Computed values

formula & symmetry & system & method & work function [eV] & observed \\
\hline
tetragonal LaOSn & P4/nmm & (113) slab & r²SCAN+rVV10 & 2.89 & - \\
hexagonal Ge$_3$Sc$_5$ & P6$_3$/mcm & (10$\bar{1}$2) slab & DFT-r2SCAN & 3.72 & - \\
tetragonal Cd$_3$Ti$_4$ & I4/mmm & (107) slab & DFT-r2SCAN & 4.32 & - \\
tetragonal Ni$_6$VW & P4/mmm & (113) slab & DFT-r2SCAN & 4.77 & - \\
Zr & Fm-3m & (100) surface & DFT-r2SCAN & 3.85 & Zr (P63/mmc): work function = 4 eV \\
Sc2HfN3 & P-3m1 & (10-12) surface & DFT-r2SCAN & 2.02 & - \\
rhombohedral AuPb$_4$Pt$_2$ & R$\bar{3}$m & (0001) slab & DFT-r2SCAN & 3.81 & - \\
Y4NCl5 & C2/m & (100) surface & r²SCAN+rVV10 & 2.47 & - \\